Computed values

## an O vacancy near the interface of amorphous HfO2 on amorphous SiO2, 2.0 Å into the amorphous HfO2 from interface 1
TASK results
remark: one site in one model; the glass itself may hold the carrier; the same calculation in HSE06 missed its lab check
ε(-1/-2) − E<sub>VBM</sub>, a-HfO<sub>2</sub>: 4.46 eV